Calculations on the etch step PF3(g) → F (on 2 Mg) + PF2 (on 2 Mg and 1 O), with the surface's Mg-O parted (PF3 breaking its P-F bond) on bare MgO(100) (1.41 nm² cell) with r2SCAN+rVV10 (remark: the product is barely a minimum) yield a ZPE correction to ΔE_rxn (product relative to separated reactants) of 0.02 eV.
With DFT (r2SCAN), we obtain for the complex formed by substitutional germanium on the zirconium site and substitutional magnesium on the zirconium site in baddeleyite (zirconia) (minimum-energy configuration at every charge state) (remark: the pair may not be bound; not checked against measurements) a lowest of the three principal elastic dipole components, charge -4, Fermi level pinned to the VBM (positive = lattice dilation) of 6.0 eV, an elastic dipole tensor, middle principal component, q = -4, E_F at VBM, positive if the defect expands the lattice of 10.2 eV and a most positive principal value of the elastic dipole tensor for charge state -4, Fermi level pinned at the VBM (positive for an expansive defect) of 28.5 eV.